Computed values

r²SCAN+U run on KUP2O8 [R-3, No. 148] finished: electron effective mass for density of states calculations = 10 m0, electron effective density of states (Nc) at room temperature = 8e+20 cm^-3, E(next same-spin CB) − E(lowest CB) = 0.02 eV, energy separation to the opposite-spin conduction band minimum = 0.15 eV, hole DOS mass mdh = 14 m0, valence band effective density of states Nv at room temperature = 1.4e+21 cm^-3
r2SCAN run on YbGa4Ge2 [I4cm] finished: avg. Bader charge (Yb) = 1.36 e, avg. Bader charge (Ga) = -0.16 e, avg. Bader charge (Ge) = -0.36 e
r2SCAN run on InPt4Eu [F-43m, No. 216] finished: reflectance dip wavelength = 740 nm, reflectivity at the dip = 50 %
r2SCAN run on AlPdTm [Pnma, No. 62] finished: nearest-neighbour Pd–Al distance = 2.58 angstrom, nearest-neighbour Tm–Pd distance = 2.80 angstrom
r2SCAN run on Ta5HfC5 [C2/m, No. 12] finished: elastic constant C11 = 563 GPa, elastic constant C12 = 124 GPa, elastic constant C13 = 191 GPa, elastic constant C22 = 609 GPa, elastic constant C23 = 123 GPa, elastic constant C33 = 562 GPa
r²SCAN+rVV10 run on C6H16Cl4MnN2 [P21/m] finished: Vzz(N) = -1.51 ×10²¹ V/m², ηQ(N) = 0.09, N NQCC (absolute value) = 0.748 MHz, highest nuclear quadrupole resonance frequency of nitrogen = 0.579 MHz, Vzz(Mn) = -2.39 ×10²¹ V/m², ηQ(Mn) = 0.75
r2SCAN run on Ga2Au8Cr [C2/m, No. 12] finished: number of electrons in occupied 4p states per Ga atom = 2.4, EF-referenced center of mass of the occupied Ga 4p partial DOS = -4.39 eV
r2SCAN run on Sc3Mg3Pd2 [P-62m] finished: lightness (L*) = 83, colour parameter a* = 0.00, yellowness (b*) = 9, CIE 1976 a,b chroma = 9
r²SCAN+rVV10 run on Pa2PbSe6 [P-31m, No. 162] finished: avg. Bader charge (Pb) = 1.08 e, avg. Bader charge (Pa) = 2.17 e, avg. Bader charge (Se) = -0.90 e
r2SCAN run on Ga2VTi3N2 [P3m1, No. 156] finished: calculated Eg = 0.00 eV
r2SCAN run on K2NiF4-type Ba2RuO4 [I4/mmm] finished: net magnetization = 0.22 T, spin polarization P at the Fermi energy = -92 %
r2SCAN run on Mn2Pd5In [Pbam] finished: In NQCC (absolute value) = 87.5 MHz, highest nuclear quadrupole resonance frequency of indium = 13.4 MHz